First-principles data

| crystal | space group | case | functional | remark | result | lab value |
|---|---|---|---|---|---|---|
| TaNbS5 | Imma | at 1.5 GPa | PBE | - | volume 24.4 Å³/atom | - |
| KNaVF6 | F-43m | - | PBE | doubtful: it includes the strain energy of another functional's geometry | formation energy -2.91 eV/atom | - |
| MgO | P63/mmc | - | PBEsol | - | computed band gap 2.42 eV | MgO (Fm-3m): band gap = 8.0 eV (probably optical gap) |
| Ge4PbC3 | P3m1 | on the lattice of Ge4SnC3 | GFN1-xTB (tight binding) | - | density of states within about 0.2 eV of the Fermi level 0.135 states/eV per atom | - |
| ZrSeTe | P6_3mc | - | LAK | doubtful: it includes the strain energy of another functional's geometry | formation energy -1.04 eV/atom | - |
| Na4VNi3O8 | R-3m | - | PBE+U | - | largest spin moment on one atom 1.680 μB | - |
| Li2Pd | P6/mmm | - | WC | - | resistivity times mean free path, ρλ (in the basal plane) 19.90 10⁻¹⁶ Ω m²; resistivity times mean free path, ρλ (along c) 7.243 10⁻¹⁶ Ω m² | - |
| ScGaBi2O6 | R3 | +1.6% uniaxial strain along [11-20] | SCAN | - | computed smallest direct gap 3.350 eV | - |